Ca2Sc3Bi4 [P21/c]; r2SCAN+rVV10; modulus of rigidity 31.5 GPa; Young's modulus (Y) 79.4 GPa; Poisson's ratio σ 0.26; density ρ 7.07 g cm⁻³; bulk modulus −V(∂P/∂V) 54.3 GPa; elastic anisotropy index Aᵁ 0.21
AgAlSeS [I212121]; r2SCAN; modulus of rigidity 17.7 GPa; Young's modulus (Y) 48.6 GPa; Poisson's ratio σ 0.37; density ρ 4.47 g cm⁻³; bulk modulus −V(∂P/∂V) 62.5 GPa; elastic anisotropy index Aᵁ 0.68
Co5Ni3 [Cmmm]; r2SCAN; modulus of rigidity 74.8 GPa; Young's modulus (Y) 201 GPa; Poisson's ratio σ 0.35; density ρ 9.18 g cm⁻³; bulk modulus −V(∂P/∂V) 219 GPa; elastic anisotropy index Aᵁ 10
CaNi4Si4 [I4/m]; r2SCAN; modulus of rigidity 59.4 GPa; Young's modulus (Y) 156 GPa; Poisson's ratio σ 0.31; density ρ 4.93 g cm⁻³; bulk modulus −V(∂P/∂V) 138 GPa; elastic anisotropy index Aᵁ 2.2
MnRuRhSi [F-43m]; r2SCAN; modulus of rigidity 116 GPa; Young's modulus (Y) 299 GPa; Poisson's ratio σ 0.29; density ρ 9.20 g cm⁻³; bulk modulus −V(∂P/∂V) 240 GPa; elastic anisotropy index Aᵁ 0.02
CaMn3Ga4O12 [Im-3]; r2SCAN+U; modulus of rigidity 89.3 GPa; Young's modulus (Y) 234 GPa; Poisson's ratio σ 0.31; density ρ 5.62 g cm⁻³; bulk modulus −V(∂P/∂V) 206 GPa; elastic anisotropy index Aᵁ 0.03
ordered AgSn0.5Si0.5S2 [Pmn21]; r2SCAN; modulus of rigidity 14.1 GPa; Young's modulus (Y) 38.3 GPa; Poisson's ratio σ 0.36; density ρ 4.47 g cm⁻³; bulk modulus −V(∂P/∂V) 42.8 GPa; elastic anisotropy index Aᵁ 3.1
Nb2RhIr [P4/mmm]; r2SCAN; modulus of rigidity 93.9 GPa; Young's modulus (Y) 251 GPa; Poisson's ratio σ 0.34; density ρ 12.7 g cm⁻³; bulk modulus −V(∂P/∂V) 255 GPa; elastic anisotropy index Aᵁ 1.2
TiFeGa5 [P4/mmm]; r2SCAN; modulus of rigidity 55.7 GPa; Young's modulus (Y) 143 GPa; Poisson's ratio σ 0.28; density ρ 7.04 g cm⁻³; bulk modulus −V(∂P/∂V) 108 GPa; elastic anisotropy index Aᵁ 0.22
YCoF5 [C2/c]; r2SCAN+U; modulus of rigidity 35.0 GPa; Young's modulus (Y) 93.7 GPa; Poisson's ratio σ 0.34; density ρ 3.93 g cm⁻³; bulk modulus −V(∂P/∂V) 95.3 GPa; elastic anisotropy index Aᵁ 4.0
Eu3Al2As4 [C2/c]; r2SCAN+rVV10; modulus of rigidity 32.4 GPa; Young's modulus (Y) 81.0 GPa; Poisson's ratio σ 0.25; density ρ 5.91 g cm⁻³; bulk modulus −V(∂P/∂V) 52.7 GPa; elastic anisotropy index Aᵁ 0.49; vs lab value: density = 5.718 g/cm³ (monoclinic, single crystal, 200 K, from X-ray cell)
barium zinc fluoride (BaZnF4) [Pnma]; r2SCAN; modulus of rigidity 27.1 GPa; Young's modulus (Y) 70.4 GPa; Poisson's ratio σ 0.30; density ρ 5.23 g cm⁻³; bulk modulus −V(∂P/∂V) 55.0 GPa; elastic anisotropy index Aᵁ 0.77